r2SCAN+rVV10 shifted to the HSE06 gap gives Au1 Ba6 P3 [P2<sub>1</sub>/m] a calculated excess of the optical onset over the energy gap of 0.09 eV, a direct absorption edge (α = 10 μm⁻¹) of 0.54 eV, an absorption coefficient at 589 nm from direct transitions of 23 per μm and an ideal solar cell efficiency for a 0.5 μm thick absorber with direct absorption only of 1.9 %.
r2SCAN+rVV10 shifted to the HSE06 gap predicts that K4Ba2SnP4 [Cc] has a calculated excess of the optical onset over the energy gap of 0.11 eV, a direct absorption edge (α = 10 μm⁻¹) of 2.45 eV, an absorption coefficient at 589 nm from direct transitions of 6.2 per μm and an ideal solar cell efficiency for a 0.5 μm thick absorber with direct absorption only of 28.6 %.
r2SCAN+rVV10 shifted to the HSE06 gap predicts that Cs3Ge2Br5Cl2 [I4/mmm] has a calculated excess of the optical onset over the energy gap of 0.00 eV, a direct absorption edge (α = 10 μm⁻¹) of 2.11 eV, an absorption coefficient at 589 nm from direct transitions of 10 per μm and an ideal solar cell efficiency for a 0.5 μm thick absorber with direct absorption only of 33.2 %.
r2SCAN+U shifted to the HSE06 gap gives Mn1 Np1 O6 Sr2 [P2<sub>1</sub>/c] a calculated excess of the optical onset over the energy gap of 0.14 eV, a direct absorption edge (α = 10 μm⁻¹) of 2.54 eV, an absorption coefficient at 589 nm from direct transitions of 0.00 per μm and an ideal solar cell efficiency for a 0.5 μm thick absorber with direct absorption only of 13.8 %.